Formula & Symmetry & Case & Method & Calculated minimum vertical band gap [eV] \\
\hline
Rb2AuBr & Cmcm & on the lattice of Rb2AuCl & CAM-B3LYP & 3.491 \\
Na2TiSe3 & Imm2 & - & PBEsol & 1.799 \\